- hexagonal CuNi [P$\bar{6}$m2]: vdW-DF2 near-Fermi-level density of states (DOS, window half-width ≈ 0.2 eV) 1.032 states/eV per atom, Fermi velocity averaged over the Fermi surface 2.976 10⁵ m/s, intraband plasma frequency ω$_{p}$ (isotropic average) 5.039 eV, intraband plasma energy for polarisation parallel to the basal plane 5.351 eV, free-carrier plasma energy in the c direction 4.349 eV, ρ × λ (directional average) 7.289 10⁻¹⁶ Ω m²
- cubic CdCu$_{3}$ [Pm$\bar{3}$m]: HSE06 near-Fermi-level density of states (DOS, window half-width ≈ 0.2 eV) 0.259 states/eV per atom
- WRuPtPd [Pmmm]: PBEsol near-Fermi-level density of states (DOS, window half-width ≈ 0.2 eV) 0.906 states/eV per atom, Fermi velocity averaged over the Fermi surface 3.168 10⁵ m/s, VRH shear modulus G 143.6 GPa, Young's modulus (Voigt–Reuss–Hill average) 372.2 GPa, ν (Hill average) 0.296, polycrystalline P-wave velocity 5.432 km/s
- orthorhombic AuInSb$_{2}$ [Pmm2], on the lattice of InGaSb2: PBEsol+SOC (remark: doubtful: the cells may differ in a second way, such as a distortion that only some of them made, so their differences needn't come from the stated change) near-Fermi-level density of states (DOS, window half-width ≈ 0.2 eV) 0.423 states/eV per atom, Fermi velocity averaged over the Fermi surface 9.353 10⁵ m/s
- trigonal MoHfSi$_{2}$C$_{4}$ [P3m1], +2% biaxial strain in the (0001) plane, other dimensions held: SOGGA11 (remark: doubtful: the average over energy may be far from the value at the Fermi level itself, and can even change the other way) near-Fermi-level density of states (DOS, window half-width ≈ 0.2 eV) 0.329 states/eV per atom
- orthorhombic ordered Sr$_{0.5}$Ca$_{0.5}$AgNiSi$_{2}$ [C222]: mBEEF near-Fermi-level density of states (DOS, window half-width ≈ 0.2 eV) 0.485 states/eV per atom
- tetragonal Cu$_{2}$HfLa [P4/mmm], on the lattice of LaHfRh2: r2SCAN+SOC near-Fermi-level density of states (DOS, window half-width ≈ 0.2 eV) 0.956 states/eV per atom, Fermi velocity averaged over the Fermi surface 3.843 10⁵ m/s
- tetragonal SnTaBa$_{2}$O$_{6}$ [P4/mmm], at 16 GPa: PBEsol near-Fermi-level density of states (DOS, window half-width ≈ 0.2 eV) 0.292 states/eV per atom
- TaMo2Ga [P4/mmm]: LDA near-Fermi-level density of states (DOS, window half-width ≈ 0.2 eV) 0.746 states/eV per atom, Fermi velocity averaged over the Fermi surface 3.467 10⁵ m/s
- rock salt zirconium carbide [Fm$\bar{3}$m], -1.5% biaxial strain in the (110) plane: MS2 near-Fermi-level density of states (DOS, window half-width ≈ 0.2 eV) 0.140 states/eV per atom, E(ε) − E(0) 10.12 meV per atom, average in-plane normal stress (+ tensile, − compressive) -8.163 GPa
- hexagonal NbTaCN [P$\bar{6}$m2]: PBEsol+SOC near-Fermi-level density of states (DOS, window half-width ≈ 0.2 eV) 0.512 states/eV per atom
- MgPd5 [Cmmm], -1.2% biaxial strain in the (001) plane: r2SCAN+SOC near-Fermi-level density of states (DOS, window half-width ≈ 0.2 eV) 0.948 states/eV per atom, E(ε) − E(0) 2.034 meV per atom, average in-plane normal stress (+ tensile, − compressive) -1.970 GPa
- trigonal Al$_{2}$B [P$\bar{3}$m1]: LDA near-Fermi-level density of states (DOS, window half-width ≈ 0.2 eV) 0.418 states/eV per atom, Fermi velocity averaged over the Fermi surface 8.814 10⁵ m/s
- tetragonal BiPb$_{2}$Sr [P4/mmm], +0.8% biaxial strain in the (110) plane: LDA (VWN) (remark: doubtful) near-Fermi-level density of states (DOS, window half-width ≈ 0.2 eV) 0.566 states/eV per atom
- cubic W$_{3}$Te [Pm$\bar{3}$n], on the lattice of Nb3Te: r²SCAN near-Fermi-level density of states (DOS, window half-width ≈ 0.2 eV) 0.635 states/eV per atom
- Ti3N [R-3c]: r2SCAN+SOC near-Fermi-level density of states (DOS, window half-width ≈ 0.2 eV) 0.723 states/eV per atom